crystal; case; functional; remark; magnitude of the defect energy difference between the two domains [eV]
La substituting for Hf paired with an O vacancy at the 180° domain wall on (100) in polar orthorhombic (Pca2₁) Hf0.5Zr0.5O2; tetragonal pattern flipped across the wall, polar layers lined up, alternating cation planes stacked along c, complex in the +1 charge state occupying (0, 0, 0) and (-0.25, -0.25, 0.25) of the nonpolar parent structure, 3-coordinated oxygen site, one complex every 51 Å² of wall; r2SCAN on r2SCAN+rVV10 geometries; "not checked against measurements; uncorrected for its images' field, which can attract the wall"; 0.007
Al in place of Hf paired with a vacancy of O at the 180° domain wall on (100) in polar orthorhombic (Pca21) Hf0.5Zr0.5O2; with the tetragonal pattern reversed and the polar layers in register, cations ordered in planes that alternate along c, charge +1, defect at (0, 0, 0) and (-0.25, -0.25, -0.25) of the non-polar parent's cell, 3-fold O site, one defect per 51 Å² of wall; PBEsol on r2SCAN+rVV10 geometries; "not checked against measurements; the defect changes its form as the wall passes; the defect's form is only metastable; uncorrected for its images' field, which can attract the wall"; 0.107
N dopant on the O site at the 180° (100) domain wall in orthorhombic Pca2_1 HfO2; tetragonal mode in phase across the wall, in-register polar layers, -1 charge state, defect position (0.25, 0.75, 0.25) in nonpolar parent cell units, O site of coordination number 3, one defect every 51 Å² of wall; HSE06 on r2SCAN+rVV10 geometries; "not checked against measurements; uncorrected for its images' field, which can attract the wall"; 0.001
La substituting for Zr paired with an O vacancy at the 180° domain wall on (010) in polar orthorhombic (Pca2₁) ZrO2; with tetragonal displacements inverted across the wall and no slip of the polar layers, giving local Pbca order, defect associate of charge +1 occupying (0, 0, 0) and (-0.25, -0.25, 0.25) in reduced coordinates of the nonpolar parent, 3-fold coordinated oxygen site, 54 Å² of wall per associate; PBEsol on r2SCAN+rVV10 geometries; "not checked against measurements; uncorrected for its images' field, which can attract the wall; the defect changes its form as the wall passes"; 0.001